optB88-vdW//rev-vdW-DF2 run on adsorbed O2 on Ru(0001) bearing 1.3 preadsorbed 1,5-cyclooctadiene (cod) molecules per nm², 1.59 nm² cell, cod: 1,5-cyclooctadiene (remark: the same calculation in rev-vdW-DF2 missed its lab check on clean surfaces; an adsorbed state may be short-lived; it may split as it lands) finished: adsorption energy (negative if bound) = -2.21 eV
HSE06-D3//r2SCAN+rVV10 run on WF6 adsorbed on a clean amorphous Al2O3 surface, intact molecule, surface coverage 0.90 nm^-2 (remark: not checked against measurements; partly dissociated, with a bond stretched by over 18%; one small patch, and a learned potential made the glass; at best metastable, as a reacted form is lower in r2SCAN+rVV10) finished: adsorption energy (negative if bound) = -2.42 eV
optB88-vdW//rev-vdW-DF2 run on SiH3CH3 adsorbed on Si-terminated PtSi(011) (axes b < a < c) precovered with 3.8 CH2CHCH2 per nm², periodic surface cell of 1.58 square nanometres (remark: the same calculation in rev-vdW-DF2 missed its lab check on clean surfaces) finished: adsorption energy (negative if bound) = -0.49 eV, change in adsorption energy from the clean surface (positive if weaker) = -0.11 eV
optB88-vdW//rev-vdW-DF2 run on SiH2I2 adsorbed on Si-terminated Mo3Si(110) precovered with 14.8 F per nm², 1.35 nm² cell (remark: the same calculation in rev-vdW-DF2 missed its lab check on clean surfaces; the surface itself rearranges; the layer rearranges into a lower form than its reference; an adsorbed state may be short-lived; it may split as it lands; may include a further rebuilding of the surface) finished: adsorption energy (negative if bound) = -0.54 eV
r2SCAN+rVV10//rev-vdW-DF2 run on IrCl(CO)3 adsorbed on Si-terminated IrSi(011) (axes b < a < c) precovered with 19.1 Ir per nm², 1.57 nm² cell (remark: the same calculation in rev-vdW-DF2 missed its lab check on clean surfaces; an adsorbed state may be short-lived; it may split as it lands) finished: adsorption energy (negative if bound) = -3.89 eV
RPBE-D3//r2SCAN+rVV10 run on SiMe2(NMe2)2 adsorbed on hydroxylated β-Ga2O3(010), with 5.8 terminal OH and 5.8 bridging OH per nm², intact molecule, surface coverage 0.73 nm^-2 (remark: not checked against measurements) finished: adsorption energy (negative if bound) = -0.96 eV
rev-vdW-DF2 run on PH3 adsorbed on bare Ni(100), coverage 1.04 per nm², intact (remark: the same calculation in r2SCAN+rVV10 missed its lab check; at best metastable, as a reacted form is lower in r2SCAN+rVV10) finished: adsorption energy (negative if bound) = -1.47 eV
RPBE-D3//r2SCAN+rVV10 run on AlEt3 adsorbed on bare MgO(100), coverage 0.71 per nm², intact (remark: not checked against measurements; counts from the monomer, though the vapour can be largely dimers) finished: adsorption energy (negative if bound) = -2.17 eV
optB88-vdW//rev-vdW-DF2 run on SiHCl3 adsorbed on Si-terminated MnP-type RhSi(011) (axes b < a < c) precovered with 3.8 CH2CHCH2 per nm², periodic surface cell of 1.58 square nanometres (remark: the same calculation in rev-vdW-DF2 missed its lab check on clean surfaces; the layer has a lower arrangement that the search missed) finished: adsorption energy (negative if bound) = -0.68 eV
r2SCAN+rVV10 run on BCl3 on the AlN(10-10) surface, terminated by F on the outermost Al and H on the outermost N, one per atom, intact molecule, surface coverage 1.08 nm^-2 (remark: not checked against measurements; at best metastable, as a reacted form is lower in r2SCAN+rVV10) finished: adsorption energy (negative if bound) = -0.48 eV
RPBE//rev-vdW-DF2 run on AlH3(N(CH3)3) adsorbed on Pt(111) (remark: the same calculation in rev-vdW-DF2 missed its lab check) finished: adsorption energy (negative if bound) = 0.31 eV, formation energy (against Al(s), CH4(g), NH3(g) and H2(g)) = 3.69 eV
HSE06-D3//r2SCAN+rVV10 run on Sn(NMe2)4 adsorbed on bare hexagonal La2O3(0001), coverage 0.83 per nm², intact (remark: not checked against measurements) finished: adsorption energy (negative if bound) = -2.77 eV